Task: estimate the r2SCAN meta-GGA result for La2MgZrO6 in R-3.
Answer: energy separation between the two highest valence bands 0.16 eV

Task: estimate the r2SCAN meta-GGA result for CdBeS2 in Pna2_1.
Answer: energy separation between the two highest valence bands 0.00 eV

Q: What does r2SCAN meta-GGA give for ordered Cs0.5K0.5SbO2 in C2?
A: The energy separation between the two highest valence bands is 0.97 eV.

Q: What does r2SCAN meta-GGA give for Fr2HgF4 in I4/mmm?
A: The energy separation between the two highest valence bands is 0.03 eV.

Q: What does r2SCAN meta-GGA give for LuBi2O4Cl in P4/mmm?
A: The energy separation between the two highest valence bands is 0.79 eV.

Q: What does r2SCAN meta-GGA give for YTiO3F in C2/m?
A: The energy separation between the two highest valence bands is 0.00 eV.

Task: estimate the r2SCAN meta-GGA result for SiO2 (silica) in R-3.
Answer: energy separation between the two highest valence bands 0.10 eV

Task: estimate the r2SCAN meta-GGA result for LiAsSe2 in P1.
Answer: energy separation between the two highest valence bands 0.34 eV

Q: What does r2SCAN meta-GGA give for AgZrO(PO4) in C2/c?
A: The energy separation between the two highest valence bands is 0.00 eV.

Task: estimate the r²SCAN+rVV10 result for KThSb2Se6 in P2_1/c.
Answer: energy separation between the two highest valence bands 0.00 eV

Q: What does r²SCAN+rVV10 give for ordered Cs0.5Rb0.5InCl4 in I-4?
A: The energy separation between the two highest valence bands is 0.00 eV.

Task: estimate the r²SCAN+rVV10 result for C5H7Br3N2 in P21/c.
Answer: energy separation between the two highest valence bands 0.00 eV

Task: estimate the r²SCAN+rVV10 result for TlPbInBr6 in P-31c.
Answer: energy separation between the two highest valence bands 0.19 eV

Q: What does r2SCAN meta-GGA give for Bi2Si3O9 in P6_3/m?
A: The energy separation between the two highest valence bands is 0.27 eV.

Q: What does r2SCAN meta-GGA give for SrLaON in Pbcm?
A: The energy separation between the two highest valence bands is 0.14 eV.

Q: What does r²SCAN+rVV10 give for Cs3SbO4 in Pnma?
A: The energy separation between the two highest valence bands is 0.00 eV.

Task: estimate the r²SCAN+rVV10 result for Ba2CdAsP in Cmc21.
Answer: energy separation between the two highest valence bands 0.17 eV

Q: What does r²SCAN+rVV10 give for Cs2TlCd2Cl7 in I4/mmm?
A: The energy separation between the two highest valence bands is 0.02 eV.

Q: What does r2SCAN meta-GGA give for LiBaAlF6 in P2_1/c?
A: The energy separation between the two highest valence bands is 0.00 eV.

Q: What does r2SCAN meta-GGA give for Rb2Li3GaS4 in Ibam?
A: The energy separation between the two highest valence bands is 0.11 eV.

Q: What does r²SCAN+rVV10 give for C15H12MoN2O6 in P-1?
A: The energy separation between the two highest valence bands is 0.14 eV.

Task: estimate the r2SCAN meta-GGA result for LiAg2PaS4 in P2/m.
Answer: energy separation between the two highest valence bands 0.46 eV

Task: estimate the r²SCAN+rVV10 result for SrSc2Te4 in Cmcm.
Answer: energy separation between the two highest valence bands 0.04 eV

Q: What does r²SCAN+rVV10 give for C16H10N4O2 in P-1?
A: The energy separation between the two highest valence bands is 0.01 eV.

Q: What does r2SCAN meta-GGA give for PtAsP in P2_13?
A: The energy separation between the two highest valence bands is 0.55 eV.

Q: What does r2SCAN meta-GGA give for K3CaHAs2O8 in C2/m?
A: The energy separation between the two highest valence bands is 0.04 eV.

Task: estimate the r2SCAN meta-GGA result for alpha-dicalcium silicate hydrate (Ca2SiO3(OH)2).
Answer: energy separation between the two highest valence bands 0.00 eV

Q: What does r2SCAN meta-GGA give for MgZn2N2 in P-3m1?
A: The energy separation between the two highest valence bands is 0.00 eV.

Q: What does r²SCAN+rVV10 give for SrGeAs2 in I-42d?
A: The energy separation between the two highest valence bands is 1.55 eV.

Task: estimate the r2SCAN meta-GGA result for ReO3-type tungsten trioxide.
Answer: energy separation between the two highest valence bands 0.00 eV

Task: estimate the r²SCAN+rVV10 result for Tl2AuInBr6 in P1.
Answer: energy separation between the two highest valence bands 0.38 eV

Task: estimate the r2SCAN meta-GGA result for ZnPdPt2O6 in Cmmm.
Answer: energy separation between the two highest valence bands 0.95 eV